crystal, space group, theory, result
PdSr4, "Pm-3m, cubic", r²SCAN, Re(ε) at 633 nm -8.2; imaginary part of the relative permittivity at 633 nm 4.9
ordered Mg0.5Hg0.5S, "I-42d, tetragonal", r2SCAN shifted to the HSE06 gap, calculated energy difference ΔE (absorption onset minus band gap) 0.06 eV; optical absorption edge at 10 μm⁻¹ (direct transitions only) 3.25 eV; coefficient of direct absorption for 589 nm light 0.00 per μm; η_max of an ideal 0.5 μm thick solar cell (direct transitions only) 15.9 %